First-principles data

In2ZrF6 in P-3m1 was studied in r2SCAN, where its r2SCAN band gap without spin-orbit coupling equals 1.33 eV.